Calculated properties

| Compound | Case | Functional | Remark | Molecular adsorption energy (negative if bound) [eV] |
|---|---|---|---|---|
| bare C54-TiSi₂(001) slab | tetrakis(dimethylamido)hafnium adsorbed on a full inhibitor layer of aniline (bound by aniline → C6H6N* + H*; 4.5 per nm²), surface cell area 1.57 nm² | rev-vdW-DF2//r2SCAN+rVV10 | not checked against measurements; the slab has a lower form | -0.54 |